elementary step Hf(NH)Br* → Hf(NH)* + Br* at the Hf/N-terminated (100) surface of HfN | rev-vdW-DF2 (remark: the program warned about an electronic state) | Hf-Br distance in the transition state (breaking bond) 4.15 Å | magnitude of the transition state's imaginary frequency (rigid slab) 28 cm-1 | net Bader charge on the adsorbate in the transition state -0.82 e | zero-point correction to the forward barrier -0.02 eV